When Mo at the Ir/α-Al2O3 coincidence phase boundary, (111) plane of Ir against the Al-terminated (0001) plane of α-Al2O3 (0.77 nm² of interface per solute atom, surface cell ratio 3:1, relative rotation 30°, residual Al2O3 strain -1.1% / -1.1%) is calculated with GGA-PBEsol (remark: the same calculation in r2SCAN missed its lab check; an idealized interface, with no sites tried inside the Al2O3; the cell's two interfaces act on each other across the thin layer), the ΔW_sep per solute atom (Rice-Wang), solute on the Ir fracture surface, negative for embrittlement is 0.06 eV. When Ti_Hf at the (110) twin boundary in monoclinic HfO2 (charge number 0, interfacial solute concentration of one atom per 1.15 nm^2) is calculated with HSE (remark: not checked against measurements; the cut leaves faces that lie above the crystal's plain ones), the effect of solute on work of separation, per solute atom, Rice-Wang (positive = cohesion-enhancing, negative = embrittling), ground-state solute site on either fracture surface is -0.48 eV. When Mg at the coincidence interface of Cu(001) with TiN(001) (one solute atom per 0.83 nm², matched at 13:9 surface cells, rotated by 33.7°, TiN strained by 1.5% and 1.5%) is calculated with r²SCAN (remark: this method missed its lab check; an idealized interface, with no sites tried inside the TiN), the ΔW_sep per solute atom (Rice-Wang), solute on the Cu fracture surface, negative for embrittlement is -0.14 eV and the ΔW_sep per unit area, solute staying with the Cu slab on separation is -0.03 J/m2. When C replacing Si at the coincidence heterointerface of the tetragonal polymorph of MoSi2, (110) face, and the Ta-terminated (0001) face of WC-prototype TaN (0.71 nm² of interface per solute atom, surface cell ratio 4:9, relative rotation 0.1°, residual TaN strain 2.8% / 2.5%) is calculated with RPBE (remark: the same calculation in r2SCAN missed its lab check; an idealized interface, with no sites tried inside the TaN; the conductor would break within itself first), the Rice-Wang ΔW_sep per solute, solute retained on the cleaved TaN surface (< 0 embrittling) is -0.90 eV. When Co substituting for Ru at the coincidence interface of RuAl(110) with Ta-terminated WC-type TaN(0001) (one solute atom per 1.51 nm², matched at 6:10 surface cells, rotated by 24.7°, TaN strained by 1.6% and -0.5%) is calculated with r²SCAN (remark: this method missed its lab check; an idealized interface, with no sites tried inside the TaN; its electronic state is unsure; the host has moments that may be an artifact; the conductor would break within itself first), the Rice-Wang ΔW_sep per solute, solute retained on the cleaved RuAl surface (< 0 embrittling) is -0.27 eV and the solute effect on work of separation, ΔW_sep per unit area, solute on the RuAl cleavage surface is -0.03 J/m2. When Ta at the Σ11 (332)[1-10] symmetric tilt grain boundary in fcc Cu (one solute atom per 1.20 nm²) is calculated with r²SCAN (remark: only its sign was checked against measurements), the effect of solute on work of separation, per solute atom, Rice-Wang (positive = cohesion-enhancing, negative = embrittling), ground-state solute site on either fracture surface is 0.21 eV and the solute-induced change in work of separation, with the solute at its most stable site on either fracture surface is 0.03 J/m2. We ran GGA-PBEsol on W_Co at the Si-terminated CoSi2(111)/N-terminated WC-type TaN(0001) coincidence interface (0.86 nm² of interface per solute atom, surface cell ratio 7:12, relative rotation 10.9°, residual TaN strain -2.2% / -2.2%) (remark: the same calculation in r2SCAN missed its lab check; an idealized interface, with no sites tried inside the TaN; a lower structure may exist; the clean interface may be only metastable; the conductor would break within itself first; the fracture surfaces are metastable) and found that its Rice-Wang ΔW_sep per solute, solute retained on the cleaved TaN surface (< 0 embrittling) is 0.51 eV. We ran GGA-PBEsol on Mg solute at the fcc Ir Σ5 (001) twist grain boundary (A = 0.74 nm² per solute) (remark: only its sign in r2SCAN was checked against measurements) and found that its effect of solute on work of separation, per solute atom, Rice-Wang (positive = cohesion-enhancing, negative = embrittling), ground-state solute site on either fracture surface is -0.79 eV. We ran RPBE+D4 on P substituting for Ni at the coincidence interface of NiAl(110) with two sheets of graphene (1 solute atom/1.04 nm², supercell matching 9:20 surface cells, rotation θ = 30°, ε(graphene) = 0.8%, -1.2%) (remark: the same calculation in r2SCAN missed its lab check; an idealized interface, with no sites tried inside the graphene) and found that its Rice-Wang ΔW_sep per solute, solute retained on the cleaved NiAl surface (< 0 embrittling) is 0.07 eV. We ran r²SCAN on interstitial F at the coincidence interface of RuAl(110) with O-terminated α-quartz SiO2(0001) (1.26 nm² of interface per solute atom, surface cell ratio 10:6, relative rotation 0°, residual SiO2 strain 1.1% / -1%) (remark: this method missed its lab check; an idealized interface, with no sites tried inside the SiO2; the partner has distorted; may not be fully relaxed; the host has moments that may be an artifact; the interface was relaxed in a higher electronic state; the conductor would break within itself first; the fracture surfaces are metastable; the bare oxygen-rich face may have a lower form) and found that its Rice-Wang ΔW_sep per solute, solute retained on the cleaved RuAl surface (< 0 embrittling) is -1.05 eV and its solute effect on work of separation, ΔW_sep per unit area, solute on the RuAl cleavage surface is -0.13 J/m2. When interstitial F at the coherent interface of C54 TiSi2(001) with O-terminated α-quartz SiO2(0001) (one solute atom per 0.59 nm², matched at 1:1 surface cells, rotated by 0.1°, SiO2 strained by -2.9% and -3.4%, with a the shortest axis and c the longest) is calculated with r²SCAN (remark: this method missed its lab check; an idealized interface, with no sites tried inside the SiO2; the fracture surfaces are metastable; the host has moments that may be an artifact; the conductor would break within itself first; the bare oxygen-rich face may have a lower form), the Rice-Wang ΔW_sep per solute, solute retained on the cleaved TiSi2 surface (< 0 embrittling) is -1.84 eV and the solute effect on work of separation, ΔW_sep per unit area, solute on the TiSi2 cleavage surface is -0.50 J/m2. We ran GGA-PBEsol on sigma-5 (210)[001] symmetric tilt grain boundary in fcc Ag with O impurity (A = 0.75 nm² per solute) (remark: only its sign in r2SCAN was checked against measurements) and found that its effect of solute on work of separation, per solute atom, Rice-Wang (positive = cohesion-enhancing, negative = embrittling), ground-state solute site on either fracture surface is -0.57 eV. When Br at the Σ9 (114)[1-10] symmetric tilt grain boundary in bcc Mo (one solute atom per 0.84 nm²) is calculated with r²SCAN (remark: only its sign was checked against measurements), the ΔW_sep per solute atom (Rice-Wang), as-cleaved solute site, negative for embrittlement is -3.93 eV and the Δ(2γ_int), solute left at its as-cleaved site is -0.75 J/m2. We ran GGA-PBEsol on Mn at the Mo(110)/TiN(111) coincidence interface with N-terminated TiN (0.98 nm² of interface per solute atom, surface cell ratio 14:13, relative rotation 0.8°, residual TiN strain 0.2% / -2.7%) (remark: the same calculation in r2SCAN missed its lab check; an idealized interface, with no sites tried inside the TiN; the fracture surfaces are metastable) and found that its ΔW_sep per solute atom (Rice-Wang), solute on the Mo fracture surface, negative for embrittlement is -0.43 eV. We ran r²SCAN on S-segregated Ru(0001)/TiN(001) coincidence interface (1.01 nm² of interface per solute atom, surface cell ratio 16:11, relative rotation 4.3°, residual TiN strain 3.1% / -0.2%) (remark: this method missed its lab check; an idealized interface, with no sites tried inside the TiN) and found that its ΔW_sep per solute atom (Rice-Wang), solute on the Ru fracture surface, negative for embrittlement is -2.36 eV and its ΔW_sep per unit area, solute staying with the Ru slab on separation is -0.37 J/m2. When Co_Cu at the Al-terminated θ-CuAl2(001)/Ta-terminated WC-type TaN(0001) coincidence interface (1.08 nm² of interface per solute atom, surface cell ratio 3:15, relative rotation 15°, residual TaN strain 0.1% / -3.7%) is calculated with r²SCAN (remark: this method missed its lab check; an idealized interface, with no sites tried inside the TaN; the host has moments that may be an artifact; the conductor would break within itself first; the fracture surfaces are metastable), the Rice-Wang ΔW_sep per solute, solute retained on the cleaved CuAl2 surface (< 0 embrittling) is 0.16 eV and the solute effect on work of separation, ΔW_sep per unit area, solute on the CuAl2 cleavage surface is 0.02 J/m2.